Computed values

## ordered CuInTe0.5S1.5 (C2, No. 5)
a search for surface states (r2SCAN) results
remark: may differ on a face or cut of like energy; a narrow gap among heavy atoms, without spin-orbit coupling
computed intrusion of empty surface bands into the bulk gap: 0.00 eV
computed extension of filled surface states into the gap from the valence band edge: 0.00 eV
computed total in-gap energy width of surface states: 0.00 eV

## ordered Rb0.5K1.5TeO3 (P3, No. 143)
r2SCAN+rVV10 results
total magnetic moment per atom: 0.00 Bohr magnetons per atom

## In2W3O12 (Pbcn)
HSE06 results
formation energy: -2.02 eV/atom

## Sc2ZrO5 (Cmc21, No. 36)
HSE06 results
computed smallest direct gap: 6.27 eV
computed Eg (with SOC): 6.18 eV

## Sc2In4O9 (P-3c1), neutral O vacancy
r2SCAN results
vacancy-induced change in total magnetic moment: 0.00 μ_B

## AcH2I (P-3m1, No. 164)
HSE06 results
computed smallest direct gap: 4.08 eV
computed Eg (with SOC): 3.49 eV

## Fe(SCN)2 (C2/m, No. 12)
r2SCAN+rVV10 results
total magnetic moment per atom: 0.00 Bohr magnetons per atom

## CaNiGa2 (Cmcm)
r2SCAN results
shear modulus: 40 GPa
Young's modulus E: 100 GPa

## ordered MgSn0.5Ge0.5N2 (Pc, No. 7)
r2SCAN results
effective mass of electrons: 0.24 m_0

## Ti2Zn2In (P4/m)
r2SCAN+rVV10 results
compression modulus: 104 GPa

## ordered Hg0.25Cd0.75O (Pmn21, No. 31)
r2SCAN results
compression modulus: 95 GPa

## Y4TaN5 (I4, No. 79)
r2SCAN results
elongation of the equilibrium crystal shape: 1
flatness of the equilibrium crystal habit: 1.07
dominant facet family's share of the equilibrium crystal shape (ECS) area: 64 %
area-averaged γ of the equilibrium crystal shape (ECS): 1.195 J/m^2
5 nm particle formation energy: -1.627 eV/atom
particle sphericity from the Wulff construction: 0.82